LC-ωPBE-D3(BJ)/SMD//B3LYP-D4 gives Si-H bond oxidation by aqueous peracetic acid (Si cluster model SiH(SiH₃)(OH)-H) (3 further explicit waters, etchant at 1 mol/L, multistep oxidation) (remark: this method missed its lab check) an activation free energy at 25 °C (largest rise from the reactants or any earlier minimum) of 114.3 kJ mol⁻¹ and a log10 of the per-bond transition state theory rate in s⁻¹ at 25 °C in 1 M etchant of -7.2. r²SCAN+rVV10 gives the reaction Zn-O + HF → Zn-F + H-O of one molecule with one Zn-O bond in amorphous-phase Zn₂SiO₄ (at one 2.05 Å bond picked as typical, with the attacked Zn bonded to 4 O, and the leaving O to 1 Si and 2 Zn at angles of 104° and 116° to the bond) (remark: a learned potential made the glass; other bonds change too) a zero-point vibrational energy correction to the reaction energy (isolated molecule and bare glass as reactants) of 0.10 eV. LAK on r²SCAN geometries gives the F-43m InP host with yttrium incorporated at 3.12% of the indium lattice positions (6.1×10²⁰ cm⁻³) (periodic array of neutral dopants, at the undoped r2SCAN+rVV10 lattice, no spin-orbit coupling) (remark: not checked against measurements) a mean E − E_VBM of the Y d level in the CB of 2.77 eV, an onset of the Y d band within the conduction band, measured from the valence band top of 2.60 eV, an upper edge of the yttrium d resonance in the conduction band with respect to the valence-band maximum of 3.00 eV, an Y d-level filling in the conduction band of 0.0 % and an Y contribution to the Y d-derived level in the conduction band of 36 %. transition-state theory on RPBE gives one adsorbed F atom on an W(100) substrate (remark: the same calculation in r2SCAN+rVV10 missed its lab check on barriers; the prefactor is assumed, and may be tenfold off) a rate constant k_hop(25 °C) per path, easiest direction of 5.2e+09 s⁻¹, a rate constant k_hop(100 °C) per path, easiest direction of 2.7e+10 s⁻¹, a rate constant k_hop(250 °C) per path, easiest direction of 1.9e+11 s⁻¹ and a rate constant k_hop(400 °C) per path, easiest direction of 6.1e+11 s⁻¹. r²SCAN+rVV10 + harmonic transition-state theory on rescaled r²SCAN geometries and vibrations predicts that Bᵢ migration in AlSc (Pm3̄m) (remark: not checked against measurements; the whole cell distorts at a saddle, so it may depend much on the cell's size) has a log10 diffusivity (m²/s, T = 100 °C) of -16.0, a log10 diffusivity (m²/s, T = 400 °C) of -11.7, a log10 diffusivity (m²/s, T = 800 °C) of -9.7, a diffusion activation energy Q (from the slope of the Arrhenius plot at 400 °C) of 0.71 eV and a base-10 logarithm of the Arrhenius prefactor for diffusion in m²/s at 400 °C of -6.4. r²SCAN with HSE06 band edges gives an Ir_Sc center in ordered Sc₀.₁₂₅Al₀.₈₇₅N (Cm) (an ordered alloy) (remark: spin-orbit coupling matters here, and is left out; less sure for a partly filled d or f shell; a charge may not be stable; an unsure finite-size correction; the carriers may be the host's own; the host's gap may be too narrow) an ε(3+/2+) − Ev of 0.13 eV and an Ec − ε(3+/2+) of 5.22 eV. ωB97X-D3(BJ) gives the vapor-phase conversion of PtH₃F₃ and AlH₃ into PtH₄F₂ and AlH₂F by exchange of ligands a new Al–F bond length in the second product of 1.66 Å, a MBO(Al–F) for the new bond in the second product of 1.08 and a partial atomic charge of aluminum in the second product (Hirshfeld method) of 0.61 e. r²SCAN+rVV10 predicts that zinc blende ZnO:Se with Se on 8.33% of anion sites (stress-free, Zn48O44Se4 cell) has an effective coordination number (ECN) of Zn of 3.8, an average bond distance of Zn to its bonded neighbors of 1.984 Å, an effective coordination number (ECN) of O of 4.0, an average bond distance of O to its bonded neighbors of 1.976 Å, an effective coordination number (ECN) of Se of 4.0 and an average bond distance of Se to its bonded neighbors of 2.363 Å.